According to WC, the (110) surface of Cu (Fm-3m) (5.0 Å film) (remark: doubtful) has a density of states within about 0.2 eV of the Fermi level of 0.380 states/eV per atom.
At the rSCAN level, dhcp silver (0001) (16.3 Å slab) shows a density of states within about 0.2 eV of the Fermi level of 0.276 states/eV per atom.
At the PBE+D2 level, GeMoSi (110) (I4mm) (11.5 Å slab) shows a density of states within about 0.2 eV of the Fermi level of 0.536 states/eV per atom.
At the DFT-PBEsol level, L12 Au$_3$Ni (111) (11.5 Å slab) (remark: doubtful) shows a density of states within about 0.2 eV of the Fermi level of 0.729 states/eV per atom.
According to DFT (LDA), MnP-type nickel germanide (100) (7.9 Å slab) has a density of states within about 0.2 eV of the Fermi level of 0.548 states/eV per atom.
At the DFT-PBE level, the (010) surface of HfTiSi4 (Amm2) (5.4 Å film) shows a density of states within about 0.2 eV of the Fermi level of 0.834 states/eV per atom.
According to DFT (r2SCAN), AlB2-type yttrium diboride (11-20) (9.8 Å slab) has a density of states within about 0.2 eV of the Fermi level of 0.470 states/eV per atom.
At the r2SCAN+rVV10 level, a (10-10) film of NiAs (about 9 Å thick) shows a density of states within about 0.2 eV of the Fermi level of 0.663 states/eV per atom.
At the DFT-PBEsol level, FeMnPdSi (F-43m) shows a density of states within about 0.2 eV of the Fermi level of 0.415 states/eV per atom, a mean Fermi velocity of 4.203 10⁵ m/s, a spin polarisation near the Fermi level of 56.90 % and a largest spin moment on one atom of 3.110 μB.
At the DFT-PBEsol level, a (110)-oriented surface of β-brass (CuZn) (10.3 Å slab) shows a density of states within about 0.2 eV of the Fermi level of 0.344 states/eV per atom.
According to DFT-PBEsol, the (110) surface of TaMo2SbN2 (P4mm) (6.5 Å film) has a density of states within about 0.2 eV of the Fermi level of 0.495 states/eV per atom.
At the DFT (LDA) level, the (001) surface of PdAu4 (C2/m) (18.0 Å film) shows a density of states within about 0.2 eV of the Fermi level of 0.351 states/eV per atom.
At the DFT (r2SCAN) level, NiPdSi$_2$ (010) (P2$_1$/m) (8.4 Å slab) (remark: doubtful) shows a density of states within about 0.2 eV of the Fermi level of 0.369 states/eV per atom.
According to rev-vdW-DF2, a two-dimensional (2D) nanosheet of MoS$_6$Sn$_2$ (C2/m) (1L) has a density of states within about 0.2 eV of the Fermi level of 0.463 states/eV per atom, a spin polarisation near the Fermi level of 52.69 % and a largest spin moment on one atom of 0.632 μB.
According to DFT-PBEsol, AgTi$_3$ (0001) (P6$_3$/mmc) (4.8 Å slab) has a density of states within about 0.2 eV of the Fermi level of 1.841 states/eV per atom.
At the DFT-PBEsol level, a (10-10) thin film of zinc (Zn) (thickness of about 11 Å, with substitution of the outermost Zn by Mg) shows a density of states within about 0.2 eV of the Fermi level of 0.322 states/eV per atom.